Computed values

DFT-r2SCAN predicts that interstitially incorporated B in amorphous W4N (largest-void insertion with ionic relaxation, mean of the per-site values) (remark: a learned potential made the glass) has a Bader partial charge of boron at rest, not at the saddle point of -0.65 e, a Bader volume of B at its equilibrium site of 8.7 Å³, a magnetic moment of B at rest (not at a saddle point) of 0 Bohr magnetons and a shortest B–X distance (X = any atom), relaxed geometry of 1.92 angstrom.
DFT-r2SCAN gives a B-on-N antisite defect adjacent to a substitutional Mg impurity at the B site in hexagonal boron nitride (defect charge +1, lattice constants taken from experiment) (remark: the vacancy's electrons may be shared out unevenly) a mean QTAIM charge q(B) of 2 atoms 1.7 Å from the centre of the defect of 1.30 e, a Q_B (Bader, single atom at r = 1.9 Å from the defect centre) of 1.19 e, a mean QTAIM charge q(N) of 2 atoms 2.3 Å from the centre of the defect of -2.26 e, a mean QTAIM charge q(N) of 2 atoms 2.7 Å from the centre of the defect of -2.20 e, a Q_B (Bader, single atom at r = 2.7 Å from the defect centre) of 2.21 e and a mean QTAIM charge q(N) of 2 atoms 2.9 Å from the centre of the defect of -2.22 e.